Simulation summary

[DFT-r2SCAN] orthorhombic intermetallic Ni7LiCu4 [Pmm2]: density of states within about 0.4 eV of the Fermi level = 0.842 states/eV per atom, spin polarisation near the Fermi level = -57.21 %, largest spin moment on one atom = 0.583 μB